With r²SCAN ΔSCF, we obtain for an In atom (with a share of the trapped electrons; neighbours O at 2.14, 2.21, 2.30 and 2.42 Å; nearest metal Zn at 2.61 Å; 4.13 Å from the defect) at an O vacancy holding one H (charge -1; as H on metal; the missing O was bonded to 1 Ga and 2 Zn; nearest metals Ga at 1.6 Å, Zn at 2.4 Å, Zn at 2.8 Å, Zn at 3.3 Å and Ga at 3.3 Å) in low-density a-InGaZnO4 model with ρ = 5.53 g·cm⁻³ (remark: not checked against measurements; a learned potential made the glass; metals trap two of the electrons, and in HSE06 such forms are almost never as stable as charge +1; without the cell's charged background, about 0.2 eV higher per unit of positive charge) an indium 3d core-level binding energy minus its mean value in the film without defects of 0.02 eV.